Simulation summary

Calculations on ordered AuTe1.5Se0.5 in P-1, No. 2 with r²SCAN+rVV10 yield an electrons per atom (filled shells, Au 5d) of 9.5, a band centre from the Fermi level (filled shells, Au 5d) of -4.97 eV, an electrons per atom (filled shells, Te 5s) of 1.9, a band centre from the Fermi level (filled shells, Te 5s) of -11.75 eV, an electrons per atom (filled shells, Te 5p) of 4.1 and a band centre from the Fermi level (filled shells, Te 5p) of -3.65 eV. Calculations on YCo4 in I4/mmm, No. 139 with DFT-r2SCAN yield a mean Bader basin volume (Y) of 14.5 Å³ and a mean Bader basin volume (Co) of 14.9 Å³. With DFT-r2SCAN, we obtain for CeMn4S8 in R-3m, No. 166 a resistivity times mean free path along worst axis of 75.0 ×10⁻¹⁶ Ω m² and a spin polarisation of current of -64 %. Calculations on Ti4VPd in C2/m, No. 12 with DFT-r2SCAN yield an electrons per atom (filled shells, Ti 3d) of 2.9, a band centre from the Fermi level (filled shells, Ti 3d) of -1.30 eV, an electrons per atom (filled shells, V 3d) of 3.9, a band centre from the Fermi level (filled shells, V 3d) of -1.66 eV, an electrons per atom (filled shells, Pd 4d) of 9.2 and a band centre from the Fermi level (filled shells, Pd 4d) of -4.01 eV. With DFT-r2SCAN, we obtain for SmMgTl in P-62m, No. 189 an interband ε2 (0.5 eV) of 22, an interband ε2 (0.75 eV) of 35, an interband ε2 (1 eV) of 43, an interband ε2 (1.25 eV) of 36, an interband ε2 (1.5 eV) of 32 and an interband ε2 (2 eV) of 26. With DFT-r2SCAN, we obtain for Rb2TlPaF8 in I-4m2, No. 119 a mean Bader charge (Rb) of 0.92 e, a mean Bader charge (Tl) of 0.91 e, a mean Bader charge (Pa) of 3.28 e and a mean Bader charge (F) of -0.75 e. With DFT-r2SCAN, we obtain for Pt9ZnGa2 in P4/mmm, No. 123 an electrons per atom (filled shells, Pt 5d) of 9.0, a band centre from the Fermi level (filled shells, Pt 5d) of -3.40 eV, an electrons per atom (filled shells, Zn 3d) of 10, a band centre from the Fermi level (filled shells, Zn 3d) of -7.02 eV, an electrons per atom (filled shells, Ga 4s) of 1.3 and a band centre from the Fermi level (filled shells, Ga 4s) of -6.76 eV. With DFT-r2SCAN, we obtain for VB in I41/amd, No. 141 a bulk modulus of 289 GPa. With DFT-r2SCAN, we obtain for Mg2Cu2Ga in Immm, No. 71 (remark: metallic, and in good metals electrons carry most of the heat) a bulk over shear modulus of 2.01, a longitudinal sound speed of 5.13 km/s, a transverse sound speed of 2.80 km/s, a mean sound speed of 3.13 km/s, a Debye temperature of 369 K and a minimum lattice thermal conductivity of 0.94 W/(m K). With r²SCAN+rVV10, we obtain for Zn(O2)Cl2 in P-1, No. 2 a hole mass (at 6° from b) of 11 m_e. Calculations on La2MgIr4Sn3 in P-4m2 with DFT-r2SCAN yield a plasma frequency of 3.44 eV, a rms Fermi velocity of 4.15 ×10⁵ m/s, a resistivity times mean free path of 18.6 ×10⁻¹⁶ Ω m², a lowest plasma frequency of 3.01 eV, a highest plasma frequency of 3.63 eV and a resistivity times mean free path along best axis of 16.9 ×10⁻¹⁶ Ω m². With DFT-r2SCAN, we obtain for La2AuO4 in I4/mmm, No. 139 a wavelength (dip in reflectance) of 570 nm and a reflectance (dip in reflectance) of 5 %.